- *Co(CO)(NO) → *Co(NO) + *CO on the Si-terminated (111) facet of CoSi$_2$: harmonic transition-state theory on rev-vdW-DF2 (remark: this method missed its lab check on barriers; no saddle, as the path falls straight to the products) decadic logarithm of the forward rate coefficient in s⁻¹ at 200 °C 6.1, decadic logarithm of the forward rate coefficient in s⁻¹ at 300 °C 7.5, decadic logarithm of the forward rate coefficient in s⁻¹ at 400 °C 8.5, log10 of the site-normalized backward rate constant in s⁻¹ at unit coverages, 300 °C 0.6